Simulation summary

With the study of adsorption in HSE06 (starting from r2SCAN's structures), we obtain for the (0001) surface of Ca2Pt8P (P-6m2) an E<sub>ads</sub>(O) from HSE06 of -0.07 eV, an E<sub>ads</sub> of OH (HSE06) of -0.17 eV and a HSE06 adsorption energy difference E<sub>ads</sub>(O) − E<sub>ads</sub>(OH) of 0.10 eV. With the study of adsorption in HSE06 (starting from r2SCAN+rVV10's structures), we obtain for chalcopyrite zinc tin arsenide (0 0 1) an E<sub>ads</sub>(O) from HSE06 of 1.06 eV, an E<sub>ads</sub>(S) from HSE06 of -0.19 eV and a HSE06 adsorption energy of O relative to that of S of 1.254 eV. Calculations on ordered GeSe<sub>0.2</sub>S<sub>0.8</sub> (0 1 0) (P2<sub>1</sub>/c) with the study of adsorption in HSE06 (starting from r2SCAN+rVV10's structures) yield an E<sub>ads</sub>(O) from HSE06 of 1.31 eV, an E<sub>ads</sub>(S) from HSE06 of 0.60 eV and a HSE06 adsorption energy of O relative to that of S of 0.72 eV. Calculations on InSb<sub>2</sub>Se<sub>3</sub> (0001) (P-3m1) with the study of adsorption in HSE06 (starting from r2SCAN+rVV10's structures) yield an E<sub>ads</sub>(O) from HSE06 of 2.66 eV, an E<sub>ads</sub>(S) from HSE06 of 1.78 eV and a HSE06 adsorption energy of O relative to that of S of 0.88 eV. Calculations on Ti<sub>4</sub>SiN<sub>3</sub> (10-10) (P6<sub>3</sub>/mmc) with the study of adsorption in HSE06 (starting from r2SCAN's structures) yield an E<sub>ads</sub>(O) from HSE06 of -1.455 eV. With the study of adsorption in HSE06 (starting from r2SCAN's structures), we obtain for Lu<sub>3</sub>NiRh<sub>2</sub> (1 0 3) (P4/mmm) an E<sub>ads</sub>(O) from HSE06 of -2.03 eV, an E<sub>ads</sub>(N) from HSE06 of -1.74 eV and a HSE06 adsorption energy of N relative to that of O of 0.285 eV. With the study of adsorption in HSE06 (starting from r2SCAN's structures), we obtain for La<sub>3</sub>Pd<sub>4</sub> (14-50) (R-3) an E<sub>ads</sub>(O) from HSE06 of -2.029 eV. Calculations on the (010) surface of HfTi3N2 (Amm2) with the study of adsorption in HSE06 (starting from r2SCAN's structures) yield an E<sub>ads</sub>(O) from HSE06 of -3.08 eV. Calculations on the (001) surface of Ti2NbMo2 (I4/mmm) with the study of adsorption in HSE06 (starting from r2SCAN's structures) yield an E<sub>ads</sub>(O) from HSE06 of -2.373 eV. Calculations on the (121) surface of Nb2NiSi2 (Immm) with the study of adsorption in HSE06 (starting from r2SCAN's structures) yield an E<sub>ads</sub>(O) from HSE06 of -1.115 eV. Calculations on ordered AlSb<sub>0.5</sub>As<sub>0.5</sub> (1 1 0) (I-42d) (slab: large) with the study of adsorption in HSE06 (starting from r2SCAN's structures) yield an E<sub>ads</sub>(O) from HSE06 of 0.18 eV, an E<sub>ads</sub>(S) from HSE06 of -0.47 eV and a HSE06 adsorption energy of O relative to that of S of 0.65 eV. Calculations on W<sub>3</sub>B (0 1 0) (Cmcm) with the study of adsorption in HSE06 (starting from r2SCAN's structures) yield an E<sub>ads</sub>(O) from HSE06 of -1.641 eV. Calculations on Nb<sub>2</sub>VC<sub>2</sub> (1 0 -1) (C2/c) with the study of adsorption in HSE06 (starting from r2SCAN's structures) yield an E<sub>ads</sub>(O) from HSE06 of -2.123 eV. With the study of adsorption in HSE06 (starting from r2SCAN's structures), we obtain for LaIrSb (1 0 1) (Pnma) an E<sub>ads</sub>(O) from HSE06 of -0.71 eV, an E<sub>ads</sub>(C) from HSE06 of 3.40 eV and a HSE06 adsorption energy of C relative to that of O of 4.11 eV. With the study of adsorption in HSE06 (starting from r2SCAN's structures), we obtain for Ti<sub>3</sub>TaC<sub>2</sub>N<sub>2</sub> (01-18) (R-3m) an E<sub>ads</sub>(O) from HSE06 of -0.241 eV. With the study of adsorption in HSE06 (starting from r2SCAN+rVV10's structures), we obtain for the (010) surface of Ag2HgSiTe3Se (Cm) an E<sub>ads</sub>(O) from HSE06 of 0.62 eV, an E<sub>ads</sub>(S) from HSE06 of 0.44 eV and a HSE06 adsorption energy of O relative to that of S of 0.18 eV. Calculations on ordered InSb<sub>0.125</sub>As<sub>0.875</sub> (1 1 0) (F-43m) with the study of adsorption in HSE06 (starting from r2SCAN's structures) (remark: on one of two sides that nearly tie) yield an E<sub>ads</sub>(O) from HSE06 of 1.41 eV, an E<sub>ads</sub>(S) from HSE06 of 0.26 eV and a HSE06 adsorption energy of O relative to that of S of 1.15 eV. Calculations on B20 RuGe (1 1 0) with the study of adsorption in HSE06 (starting from r2SCAN+rVV10's structures) yield an E<sub>ads</sub>(O) from HSE06 of 0.13 eV, an E<sub>ads</sub>(S) from HSE06 of -2.08 eV and a HSE06 adsorption energy of O relative to that of S of 2.21 eV. With the study of adsorption in HSE06 (starting from r2SCAN's structures), we obtain for chalcopyrite cadmium germanium phosphide (1 0 0) (I-42d) an E<sub>ads</sub>(O) from HSE06 of -0.14 eV, an E<sub>ads</sub>(S) from HSE06 of -1.14 eV and a HSE06 adsorption energy of O relative to that of S of 1.00 eV. With the study of adsorption in HSE06 (starting from r2SCAN's structures), we obtain for Hf<sub>2</sub>CoGe<sub>2</sub> (0 1 0) (C2/m) an E<sub>ads</sub>(O) from HSE06 of -3.367 eV. With the study of adsorption in HSE06 (starting from r2SCAN's structures), we obtain for CeNiRh<sub>2</sub>B (1 1 1) (P4mm) an E<sub>ads</sub>(O) from HSE06 of -1.35 eV, an E<sub>ads</sub>(N) from HSE06 of -1.49 eV and a HSE06 adsorption energy of N relative to that of O of -0.141 eV. With the study of adsorption in HSE06 (starting from r2SCAN's structures), we obtain for ordered W<sub>0.75</sub>Mo<sub>0.25</sub> (1 1 0) (Fm-3m) an E<sub>ads</sub>(O) from HSE06 of -1.85 eV, an E<sub>ads</sub>(N) from HSE06 of -2.24 eV and a HSE06 adsorption energy of N relative to that of O of -0.389 eV. With the study of adsorption in HSE06 (starting from r2SCAN's structures), we obtain for delta′-dititanium nitride (1 0 0) an E<sub>ads</sub>(O) from HSE06 of -3.045 eV. With the study of adsorption in HSE06 (starting from r2SCAN's structures), we obtain for the (100) surface of orthorhombic ZnGeN2 (Pna21) an E<sub>ads</sub>(O) from HSE06 of 2.30 eV, an E<sub>ads</sub>(S) from HSE06 of -0.15 eV and a HSE06 adsorption energy of O relative to that of S of 2.441 eV.